Within hybrid DFT (HSE06), LiZnAlF6 (Cmmm, no. 65) is found to have a calculated lowest direct bandgap of 8.28 eV.
TlPO4 (Cmcm, no. 63) was studied in hybrid DFT (HSE06), where its calculated lowest direct bandgap equals 2.98 eV.
Within hybrid DFT (HSE06), Cu2HfCl6 (P-3) is found to have a calculated lowest direct bandgap of 3.59 eV.
Within hybrid DFT (HSE06), CeCu2O3 (P63cm) is found to have a calculated lowest direct bandgap of 2.26 eV.
Within hybrid DFT (HSE06), YInF6 (R-3, no. 148) is found to have a calculated lowest direct bandgap of 8.28 eV.
Within hybrid DFT (HSE06), Ba2Pb2Ti3O10 (C2, no. 5) is found to have a calculated lowest direct bandgap of 3.63 eV.
Within DFT (r2SCAN), Ba5B3CN5 (I4mm, no. 107) is found to have a calculated lowest direct bandgap of 1.71 eV.
ThFeH6 (R-3m) was studied in DFT (r2SCAN), where its calculated lowest direct bandgap equals 2.14 eV.
NaSbF6 (R-3, no. 148) was studied in hybrid DFT (HSE06), where its calculated lowest direct bandgap equals 7.81 eV.
LaAuO2 (R-3m, no. 166) was studied in hybrid DFT (HSE06), where its calculated lowest direct bandgap equals 3.83 eV.
Ca2LuNbO6 (P21/c) was studied in DFT (r2SCAN), where its calculated lowest direct bandgap equals 3.79 eV.
Within r2SCAN+rVV10, MgI2 (P-3m1, no. 164) is found to have a calculated lowest direct bandgap of 1.28 eV.